Q: What does r2SCAN meta-GGA give for TlSmSe2 in R-3m?
A: The energy of formation is -1.6 eV per atom.

Task: estimate the HSE06 hybrid DFT result for Mg16Co3O19 in R-3.
Answer: energy of formation -2.6 eV per atom

Q: What does r2SCAN+rVV10 give for NaSiSrTe in P-4?
A: The energy of formation is -0.9 eV per atom.

Task: estimate the DFT (PBEsol) result for AsCsGe2Rh4 in P4/nmm.
Answer: energy of formation -0.5 eV per atom

Task: estimate the r2SCANh result for Pt31S32Sn in Imm2.
Answer: energy of formation -0.6 eV per atom

Q: What does r2SCAN+rVV10 give for Ba3Bi3Ge2H3O3 in C2/m?
A: The energy of formation is -1.2 eV per atom.

Task: estimate the HSEsol result for strontium zinc oxide in Pnma.
Answer: energy of formation -2.2 eV per atom

Task: estimate the r2SCAN meta-GGA result for NiPt2Sb3 in P63/mmc.
Answer: energy of formation -0.4 eV per atom